DFT results

formula  symmetry  theory  ΔE relative to P42/mnm [meV atom⁻¹]
rock-salt MgS  Fm-3m  LDA  -110.3